model SiOCH: methylated a-SiO$_{2}$, 2.8 Si-CH$_{3}$ nm⁻², 1.4 OH nm⁻², full inhibitor layer of HCOOH (bound by HCOOH + OH* → CHO2* + H2O), A = 1.45 nm², θ = 1.4 molecules nm⁻² / r²SCAN+rVV10 (remark: another form might fill its gaps; one patch of a glass that a learned potential made; the full layer is unfavourable at 200 °C and 100 Pa; the slab may have a lower form) / average O-Si bond length to the surface 1.68 Å / Bader charge of the largest adsorbed moiety of a molecule, averaged over the molecules -0.86 e / difference in cell dipole moment, inhibited minus uninhibited surface (positive if its positive end points outward) 0.04 e Å